First-principles data

According to TPSSh, a neutral Te vacancy (site 1 of 2) in GaIn3Se2Te2 (R3m, rhombohedral) (32-atom host supercell) has a calculated widest DOS gap near the Fermi level E_F of 0.686 eV and a calculated gap between the highest occupied and lowest unoccupied levels of 0.686 eV.